First-principles data

crystal & space group & case & method & result \\
\hline
Ga2AsP & P2/m & 1 + 1 superlattice & DFT-PBE & ρ 4.524 g cm⁻³; mean NN distance 2.389 Å; unit-cell edge length a 6.891 Å; lattice parameter b 3.979 Å; length of lattice vector c 6.959 Å; ∠(a, c) of the conventional cell 109.3 deg \\
WO2 & - & sheet & rev-vdW-DF2 & calculated band gap 1.4 eV \\
TiFeSn & F4̄3m, #216 & - & DFT-PBE & ΔH_f -0.1 eV per atom \\
PdNiTe₂Se₂ & P2, #3 & SL with (m, n) = (2, 2) & DFT-r2SCAN & electronic density of states near the Fermi level (within about 0.4 eV) 0.454 states/eV per atom \\
PtNiZn₂ & Pmmm, #47 & - & DFT-PBEsol & calculated band gap 0.0 eV \\
ordered AlSe₀.₅S₀.₅ & - & freestanding sheet & HSEsol & electron affinity (EA) 3.9 eV \\
BaSrMnWO₆ & F4̄3m, #216 & SL with (m, n) = (1, 1) & RPBE & maximum site-projected spin moment 3.937 μB \\
Co₂NiPtGe₂Si₂ & Pmm2, #25 & SL with (m, n) = (1, 1) & DFT-PBEsol & ρ 9.413 g cm⁻³; mean NN distance 2.366 Å; unit-cell edge length a 3.115 Å; lattice parameter b 3.320 Å; length of lattice vector c 9.778 Å; average distance from Ni to its 6 nearest neighbors 2.385 Å \\